According to B3PW91, Cs2AcLaSe2S2 (space group P2/m) (remark: doubtful: it includes the strain energy of another functional's geometry) has a mixing enthalpy with respect to P2/m Cs₂AcLaS₄ and P2/m Cs₂AcLaSe₄ of 12.40 meV atom⁻¹.